First-principles data

With rev-vdW-DF2, we obtain for N2H4 adsorbed on Rh(211) precovered with 1.7 hfac per nm² (1.78 nm² cell, hfac: hexafluoroacetylacetonate) (remark: the layer rearranges into a higher form than its reference, and a lower one may exist; the layer has a lower arrangement that the search missed; the search may have missed a lower arrangement of the layer) a shortest N–Rh bond length between adsorbate and surface of 2.13 angstrom, a max. N-H bond length (adsorbate) of 1.06 angstrom and a r(N–N) within the adsorbate of 1.46 angstrom.